[r2SCAN+rVV10] polar o-HfO2 with 3.12% of the cations replaced by Mg and 1.56% of the O sites left vacant as compensation, +3% biaxial strain relative to the polar phase's (111) plane, lowest-energy orientation for this phase, one Hf31MgO63 SQS cell (remark: not checked against measurements): energy relative to the polar Pca21 film = 0.0 meV per formula unit
[DFT (PBEsol)] Ce-doped monoclinic HfO2 (P21/c) with 6.25% of cation sites substituted, -2% biaxial strain relative to the polar phase's (001) plane, lowest-energy orientation for this phase, one Hf30Ce2O64 SQS cell (remark: not checked against measurements): energy relative to the polar Pca21 film = -33.7 meV per formula unit
[DFT (r2SCAN)] tetragonal (P42/nmc) phase of Hf0.5Zr0.5O2 doped with Y on 6.25% of cation sites, with 1.56% of the O sites vacant for charge compensation, -1% biaxial strain relative to the polar phase's (111) plane, lowest-energy orientation for this phase, one Hf15Zr15Y2O63 SQS cell (remark: the same calculation in r2SCAN+rVV10 missed its lab check): energy relative to the polar Pca21 film = 18.9 meV per formula unit
[DFT (LDA)] polar orthorhombic (Pca21) ZrO2 with Y on 6.25% of the cation sites and compensating vacancies on 1.56% of the O sites, clamped to the polar phase's (111) plane at +1% biaxial strain, in its own lowest orientation, one quasi-random Zr30Y2O63 cell (remark: not checked against measurements): energy relative to the polar Pca21 film = 0.0 meV per formula unit
[DFT (PBEsol)] ZrO2 (Pca2₁) doped with Ge at 6.25% of the cation sublattice, 0% biaxial strain relative to the polar phase's (111) plane, lowest-energy orientation for this phase, one Zr30Ge2O64 SQS cell (remark: not checked against measurements): energy relative to the polar Pca21 film = 0.0 meV per formula unit
[DFT (PBEsol)] tetragonal (P42/nmc) phase of HfO2 doped with Al on 6.25% of cation sites, with 1.56% of the O sites vacant for charge compensation, +2% biaxial strain relative to the polar phase's (001) plane, lowest-energy orientation for this phase, one Hf30Al2O63 SQS cell (remark: the same calculation in r2SCAN+rVV10 missed its lab check; the tetragonal cell is distorted, and is tetragonal only on average): energy relative to the polar Pca21 film = 21.9 meV per formula unit
[DFT (PBEsol)] Hf0.5Zr0.5O2 (Pca2₁) doped with Ti at 6.25% of the cation sublattice, -1% biaxial strain relative to the polar phase's (001) plane, lowest-energy orientation for this phase, one Hf15Zr15Ti2O64 SQS cell (remark: not checked against measurements): energy relative to the polar Pca21 film = 0.0 meV per formula unit
[HSE06 on r2SCAN+rVV10 geometries] antipolar orthorhombic (Pbca) HfO2 with Sr on 3.12% of the cation sites and compensating vacancies on 1.56% of the O sites, clamped to the polar phase's (001) plane at -2% biaxial strain, in its own lowest orientation, one quasi-random Hf31SrO63 cell (remark: not checked against measurements): energy relative to the polar Pca21 film = -56.5 meV per formula unit
[DFT (LDA)] antipolar o-ZrO2 (Pbca) with Ti substituted at 6.25% of the cation sites, -1% biaxial strain relative to the polar phase's (001) plane, lowest-energy orientation for this phase, one Zr30Ti2O64 SQS cell (remark: not checked against measurements): energy relative to the polar Pca21 film = -16.1 meV per formula unit
[DFT (LDA)] polar orthorhombic (Pca21) ZrO2 with Sc on 6.25% of the cation sites and compensating vacancies on 1.56% of the O sites, clamped to the polar phase's (111) plane at -3% biaxial strain, in its own lowest orientation, one quasi-random Zr30Sc2O63 cell (remark: not checked against measurements): energy relative to the polar Pca21 film = -1.3 meV per formula unit
[HSE06 on r2SCAN+rVV10 geometries] polar o-ZrO2 with 3.12% of the cations replaced by Mg and 1.56% of the O sites left vacant as compensation, +3% biaxial strain relative to the polar phase's (111) plane, lowest-energy orientation for this phase, one Zr31MgO63 SQS cell (remark: not checked against measurements; the polar phase is strongly distorted; the best-oriented polar phase is strongly distorted): energy relative to the polar Pca21 film = 0.0 meV per formula unit
[DFT (PBEsol)] non-polar orthorhombic (Pbcn) HfO2 with Ca on 3.12% of the cation sites and compensating vacancies on 1.56% of the O sites, clamped to the polar phase's (111) plane at +3% biaxial strain, in its own lowest orientation, one quasi-random Hf31CaO63 cell (remark: not checked against measurements): energy relative to the polar Pca21 film = 36.0 meV per formula unit